LAK on r2SCAN geometries gives an In atom (bonded to 5 O; 2.87 Å from the defect) at interstitial H (charge +1; as a hydroxyl; nearest metals In at 2.6 Å, Zn at 2.7 Å, In at 2.7 Å, In at 2.7 Å and In at 2.8 Å) in amorphous In-Ga-Zn oxide (In:Ga:Zn = 2:1:2) (remark: such values missed their lab check, which had only other elements; a learned potential made the glass) a quadrupole coupling C_Q of ¹¹⁵In of 274 MHz.

HSE06 on r2SCAN geometries gives an In atom (bonded to 5 O; 3.02 Å from the defect) at interstitial H (charge +1; as a hydroxyl; nearest metals Ga at 2.5 Å, Zn at 2.6 Å, In at 2.7 Å, Zn at 2.8 Å and In at 3.0 Å) in amorphous InGaZnO_x (In/Ga/Zn molar ratio 2/1/1) (remark: such values missed their lab check, which had only other elements; a learned potential made the glass; includes a lasting rearrangement of the glass) a quadrupole coupling C_Q of ¹¹⁵In of 209 MHz.

LAK on r2SCAN geometries gives an In atom (bonded to 5 O; 3.54 Å from the defect) at interstitial H (charge -1; as H on metal; nearest metals Ga at 1.6 Å, In at 2.2 Å, Zn at 3.2 Å, Zn at 3.3 Å and Zn at 3.3 Å) in amorphous InGaZnO_x (In/Ga/Zn molar ratio 3/1/2) (remark: such values missed their lab check, which had only other elements; a learned potential made the glass; usually not the lowest form at this charge; the sign means little, as η is near 1) a quadrupole coupling C_Q of ¹¹⁵In of -194 MHz.

LAK on r2SCAN geometries predicts that an In atom (bonded to 6 O; 3.97 Å from the defect) at an O vacancy holding two H (charge +2; as one H on metal and a hydroxyl; the missing O was bonded to 2 In and 1 Zn; nearest metals In at 2.0 Å, In at 2.1 Å, Zn at 2.3 Å, In at 3.2 Å and Zn at 3.3 Å) in amorphous InGaZnO_x (In/Ga/Zn molar ratio 5/1/3) (remark: such values missed their lab check, which had only other elements; a learned potential made the glass) has a quadrupole coupling C_Q of ¹¹⁵In of 117 MHz.

r2SCAN predicts that an In atom (bonded to 5 O; to 6 O without the defect; 2.42 Å from the defect) at an O vacancy holding two H (charge 0; as two H on metals; the missing O was bonded to 3 In and 1 Zn; nearest metals In at 2.1 Å, In at 2.3 Å, Zn at 2.3 Å, In at 2.4 Å and Zn at 2.9 Å) in amorphous InGaZnO4 (remark: such values missed their lab check, which had only other elements; a learned potential made the glass; includes a lasting rearrangement of the glass) has a quadrupole coupling C_Q of ¹¹⁵In of -163 MHz and a field-gradient asymmetry η of 0.58.

LAK on r2SCAN geometries gives an In atom (bonded to 5 O at 1.99 to 2.23 Å) in a-InZnO (In:Zn = 1:1) (defect-free, melt-quenched sample 1) (remark: such values missed their lab check, which had only other elements; a learned potential made the glass) a quadrupole coupling C_Q of ¹¹⁵In of -257 MHz.

r2SCAN gives an In atom (bonded to 6 O; 3.46 Å from the defect) at interstitial H (charge +1; as a hydroxyl; nearest metals In at 2.7 Å, In at 2.8 Å, In at 3.1 Å, In at 3.2 Å and In at 3.2 Å) in amorphous In2O3 (remark: such values missed their lab check, which had only other elements; a learned potential made the glass; includes a lasting rearrangement of the glass) a quadrupole coupling C_Q of ¹¹⁵In of -262 MHz and a field-gradient asymmetry η of 0.55.

LAK on r2SCAN geometries gives an In atom (bonded to 6 O; to 5 O without the defect; 2.64 Å from the defect) at an O vacancy (charge +2; the missing O was bonded to 3 In; nearest metals In at 2.3 Å, In at 2.5 Å, In at 2.6 Å, In at 2.6 Å and Ga at 3.5 Å) in a-InGaO (In:Ga = 3:1) (remark: such values missed their lab check, which had only other elements; a learned potential made the glass) a quadrupole coupling C_Q of ¹¹⁵In of 117 MHz.

r2SCAN predicts that an In atom (bonded to 4 O; 3.75 Å from the defect) at interstitial H (charge -1; as H on metal; nearest metals Zn at 1.7 Å, Zn at 1.8 Å, In at 2.1 Å, Zn at 3.1 Å and Zn at 3.7 Å) in a-InZnO (In:Zn = 1:2) (remark: such values missed their lab check, which had only other elements; a learned potential made the glass; usually not the lowest form at this charge) has a quadrupole coupling C_Q of ¹¹⁵In of 240 MHz and a field-gradient asymmetry η of 0.78.

HSE06 on r2SCAN geometries predicts that an In atom (bonded to 5 O; 3.47 Å from the defect) at interstitial H (charge -1; as H on metal; nearest metals Ga at 1.5 Å, In at 3.0 Å, In at 3.0 Å, Ga at 3.1 Å and Ga at 3.2 Å) in a-InGaO (In:Ga = 1:2) (remark: such values missed their lab check, which had only other elements; a learned potential made the glass; usually not the lowest form at this charge) has a quadrupole coupling C_Q of ¹¹⁵In of -224 MHz.

r2SCAN predicts that an In atom (neighbours O at 2.14, 2.18, 2.20, 2.22 and 2.47 Å; H at 1.86 Å; nearest metal Zn at 2.96 Å; 1.86 Å from the defect) at interstitial H (charge -1; as H on metal; nearest metals In at 1.9 Å, Zn at 1.9 Å, Zn at 2.4 Å, In at 2.5 Å and Ga at 3.2 Å) in amorphous InGaZnO_x (In/Ga/Zn molar ratio 5/1/6) (remark: such values missed their lab check, which had only other elements; a learned potential made the glass; usually not the lowest form at this charge) has a quadrupole coupling C_Q of ¹¹⁵In of 239 MHz and a field-gradient asymmetry η of 0.76.

LAK on r2SCAN geometries predicts that an In atom (bonded to 6 O at 2.07 to 2.39 Å) in amorphous InGaZnO_x (In/Ga/Zn molar ratio 2/2/1) (defect-free, melt-quenched sample 1) (remark: such values missed their lab check, which had only other elements; a learned potential made the glass; the sign means little, as η is near 1) has a quadrupole coupling C_Q of ¹¹⁵In of -278 MHz.

r2SCAN predicts that an In atom (bonded to 6 O; 3.82 Å from the defect) at interstitial H (charge -1; as H on metal; nearest metals In at 1.8 Å, In at 1.8 Å, In at 3.2 Å, In at 3.3 Å and In at 3.5 Å) in amorphous In-Ga-Zn oxide (In:Ga:Zn = 10:1:1) (remark: such values missed their lab check, which had only other elements; a learned potential made the glass; usually not the lowest form at this charge; includes a lasting rearrangement of the glass) has a quadrupole coupling C_Q of ¹¹⁵In of -277 MHz and a field-gradient asymmetry η of 0.26.

r2SCAN predicts that an In atom (bonded to 5 O; to 6 O without the defect; 2.45 Å from the defect) at an O vacancy (charge +2; the missing O was bonded to 4 In and 1 Zn; nearest metals Zn at 2.2 Å, In at 2.5 Å, In at 2.6 Å, In at 2.7 Å and In at 2.8 Å) in a-InZnO (In:Zn = 5:1) (remark: such values missed their lab check, which had only other elements; a learned potential made the glass) has a quadrupole coupling C_Q of ¹¹⁵In of 80 MHz and a field-gradient asymmetry η of 0.48.

LAK on r2SCAN geometries gives an In atom (bonded to 6 O; 3.76 Å from the defect) at an O vacancy holding one H (charge -1; as H on metal; the missing O was bonded to 3 In and 1 Ga; nearest metals In at 1.7 Å, Ga at 2.2 Å, In at 2.2 Å, Ga at 2.5 Å and Ga at 3.5 Å) in a-InGaO (In:Ga = 2:1) (remark: such values missed their lab check, which had only other elements; a learned potential made the glass; metals trap two of the electrons, and in HSE06 such forms are almost never as stable as charge +1) a quadrupole coupling C_Q of ¹¹⁵In of 63 MHz.

HSE06 on r2SCAN geometries predicts that an In atom (bonded to 5 O at 2.06 to 2.22 Å) in amorphous In-Ga-Zn oxide (In:Ga:Zn = 4:1:1) (defect-free, quenched sample 3) (remark: such values missed their lab check, which had only other elements; a learned potential made the glass) has a quadrupole coupling C_Q of ¹¹⁵In of -168 MHz.

r2SCAN with semicore states predicts that an In atom (bonded to 6 O at 2.08 to 2.39 Å) in amorphous InGaZnO_x (In/Ga/Zn molar ratio 4/2/3) (defect-free, melt-quenched sample 3) (remark: such values missed their lab check, which had only other elements; a learned potential made the glass) has a quadrupole coupling C_Q of ¹¹⁵In of -334 MHz.